Computed values

[r2SCAN meta-GGA] interface between crystalline TiC and a-ZrO2, with 2 interfacial O atoms per nm² (remark: a learned potential made the glass; this method failed its lab check): effective work function = 3.748 eV
[r2SCAN meta-GGA] interface between Mg3Ir and a-SiO2 (remark: a learned potential made the glass): effective work function = 3.211 eV, work function of the parted electrode = 3.192 eV
[r2SCAN meta-GGA] interface between crystalline TaZrN2 and a-Al2O3, with 4.5 interfacial O atoms per nm² (remark: a learned potential made the glass; this method failed its lab check): effective work function = 4.609 eV
[r2SCAN meta-GGA] interface between crystalline Pt3Cd and a-HfSiO4, with 7 interfacial O atoms per nm² (remark: a learned potential made the glass; this method failed its lab check): effective work function = 6.086 eV